First-principles data

We ran HSE06 on niobium ruthenium silicide (NbRuSi) (space group I4mm) and found that its DOS near EF (about ±0.2 eV) is 0.459 states/eV per atom and its average Fermi velocity is 4.986 10⁵ m/s. We ran r2SCAN on ZrTi5O3 (space group P31m) and found that its ρ_calc is 5.449 g/cm³, its nearest-neighbor distance averaged over all atoms is 2.127 angstrom, its lattice constant a is 5.214 angstrom, its cell length c is 4.900 angstrom, its average distance from Ti to its 3 nearest neighbors is 2.165 angstrom and its average distance from Zr to its 3 nearest neighbors is 2.234 angstrom.